Computed values

When the etch step *Ru + *Cl → RuCl(g) (the Ru is an adatom, and takes Cl from the terrace) on Cl-covered Ru(0001) (1.0 Cl atoms per nm² on the terrace) (1.01 nm^2 surface supercell) is calculated with r2SCAN+rVV10 (remark: not checked against measurements; a structure isn't fully relaxed), the reaction energy excluding product desorption is 0.37 eV.